- Si(100)(2×1)-H, one H atop each dimer atom, etch step H(g) → H (on its neighbour Si), with none of the surface's bonds parted (the first reaction of H• near the Si-Si back bond of (*Si)2SiH2; once the site has reacted with 1 H2), 1.18 nm² cell: r²SCAN+rVV10 zero-point correction to ΔE_r, infinitely separated reactants to product 0.15 eV